DFT results

Within r2SCAN's harmonic phonons, and in part a learned potential's expansion of a structure that it relaxed and DFT didn't, wurtzite BAs (space group P63mc) is found to have a zero-point shift of the gap, with r2SCAN's phonons of -90 meV, a shift of the gap at 300 K from the static crystal's, with r2SCAN's phonons of -124 meV and a change of the gap with temperature near 300 K, with r2SCAN's phonons of -0.202 meV/K. Within r2SCAN's harmonic phonons, and in part a learned potential's expansion of a structure that it relaxed and DFT didn't, AcSCl (space group F$\bar{4}$3m, no. 216) is found to have a zero-point shift of the gap, with r2SCAN's phonons of -244 meV, a shift of the gap at 300 K from the static crystal's, with r2SCAN's phonons of -488 meV and a change of the gap with temperature near 300 K, with r2SCAN's phonons of -1.162 meV/K.